HSE06 run on CdHgTe2 [P3m1], (11-20) surface, 11.5 Å film finished: E_vac − E_CBM = 4.04 eV
revPBE run on (010)-oriented AgCs2CuO2 surface [C2/m, No. 12], film thickness 8.9 Å finished: E_vac − E_CBM = 1.00 eV
vdW-DF-cx run on (010)-oriented m-hafnium(IV) oxide surface, film thickness 10.3 Å finished: E_vac − E_CBM = 2.13 eV; vs experiment: HfO2 (phase not stated): electron affinity 2.5 eV
PW91 run on (010)-oriented ordered Sn0.5Ge0.5O2 surface [P2_1/c, No. 14], film thickness 9.3 Å finished: E_vac − E_CBM = 6.37 eV
PBE run on (10-11)-oriented ilmenite sodium metaantimonate surface, film thickness 18.0 Å finished: E_vac − E_CBM = 4.55 eV
revTPSS run on Al2AsSb [P-4m2], (100) surface, 14.8 Å film finished: E_vac − E_CBM = 4.42 eV
WC run on MgCdSSe [R3m], (11-20) surface, 8.3 Å film finished: E_vac − E_CBM = 3.84 eV
HSE06@PBE run on rock-salt YN [Fm-3m], (001) surface, 22.1 Å film finished: E_vac − E_CBM = 2.64 eV
HSE06@PBE run on (11-20)-oriented Al2AsInP2 surface [P3m1, No. 156], film thickness 6.0 Å finished: E_vac − E_CBM = 4.72 eV
LDA run on (11-20)-oriented CdHgSSe surface [R3m, No. 160], film thickness 8.6 Å finished: E_vac − E_CBM = 5.00 eV
HSE06@PBE run on (110)-oriented Br2Cs2I4Sn surface [Imm2, No. 44], film thickness 13.7 Å finished: E_vac − E_CBM = 4.96 eV
r2SCAN run on (001)-oriented rock-salt scandium(III) nitride surface [Fm-3m, No. 225], film thickness 6.8 Å finished: E_vac − E_CBM = 3.08 eV